AuNiSn in P-62m, ε_biax = -0.8% in the (11-20) plane; r²SCAN; density of electronic states g(E) within roughly 0.2 eV on either side of the Fermi level: 0.528 states/eV per atom; energy relative to the unstrained structure: -0.076 meV atom⁻¹; average of the two in-plane principal stresses (tension taken as positive): 0.038 GPa
L12 ZrIr3 in Pm-3m; LDA; density of electronic states g(E) within roughly 0.2 eV on either side of the Fermi level: 0.693 states/eV per atom; avg. Fermi velocity vF: 5.225 10⁵ m/s
Zn2InSb2 in I4/mmm, -2.4% biaxial strain in the (110) plane; HSE06; density of electronic states g(E) within roughly 0.2 eV on either side of the Fermi level: 0.303 states/eV per atom; energy relative to the unstrained structure: 4.907 meV atom⁻¹; average of the two in-plane principal stresses (tension taken as positive): -1.112 GPa
Pt2Te3 in R-3m; rev-vdW-DF2; density of electronic states g(E) within roughly 0.2 eV on either side of the Fermi level: 0.295 states/eV per atom
PdAg2Zn2 in R-3m; PBEsol; density of electronic states g(E) within roughly 0.2 eV on either side of the Fermi level: 0.233 states/eV per atom
Cr4Mo3 in C2/m, lattice parameters set to Ti4Mo3 values; PBEsol; density of electronic states g(E) within roughly 0.2 eV on either side of the Fermi level: 0.912 states/eV per atom
Ag5Si in P-62m; r²SCAN; density of electronic states g(E) within roughly 0.2 eV on either side of the Fermi level: 0.340 states/eV per atom
Co5NiCu4 in P3m1; HSEsol; density of electronic states g(E) within roughly 0.2 eV on either side of the Fermi level: 0.325 states/eV per atom; DOS spin polarization near EF: -31.61 %; maximum atom-resolved spin moment: 2.152 μ_B
P3Te2S2 in C2/m; PBEsol; density of electronic states g(E) within roughly 0.2 eV on either side of the Fermi level: 0.368 states/eV per atom
HfTiVSe6 in Cm; BEEF-vdW; density of electronic states g(E) within roughly 0.2 eV on either side of the Fermi level: 0.486 states/eV per atom; DOS spin polarization near EF: 77.28 %; maximum atom-resolved spin moment: 1.268 μ_B
V2Nb7 in C2/m, P = 2 GPa; LDA; density of electronic states g(E) within roughly 0.2 eV on either side of the Fermi level: 1.601 states/eV per atom
CaLaAuGa in F-43m; r²SCAN; density of electronic states g(E) within roughly 0.2 eV on either side of the Fermi level: 0.590 states/eV per atom; avg. Fermi velocity vF: 5.195 10⁵ m/s
Nb2PtCo3 in R-3m, -1% axial strain in the [1-100] direction; PBEsol; density of electronic states g(E) within roughly 0.2 eV on either side of the Fermi level: 1.470 states/eV per atom; energy relative to the unstrained structure: 1.433 meV atom⁻¹; applied uniaxial stress (σ > 0 for tension): -3.470 GPa
Ag4Au4Al in Cm, ε_biax = +2% in the (001) plane; HSE06; density of electronic states g(E) within roughly 0.2 eV on either side of the Fermi level: 0.250 states/eV per atom; energy relative to the unstrained structure: 3.912 meV atom⁻¹; average of the two in-plane principal stresses (tension taken as positive): 1.480 GPa
Zr3C4 in Immm, lattice parameters set to Zr3B4 values; r²SCAN; density of electronic states g(E) within roughly 0.2 eV on either side of the Fermi level: 0.311 states/eV per atom
TaNbSi3C5 in P3m1, +1% axial strain in the [1-100] direction; BEEF-vdW; density of electronic states g(E) within roughly 0.2 eV on either side of the Fermi level: 0.350 states/eV per atom; energy relative to the unstrained structure: 1.231 meV atom⁻¹; applied uniaxial stress (σ > 0 for tension): 3.416 GPa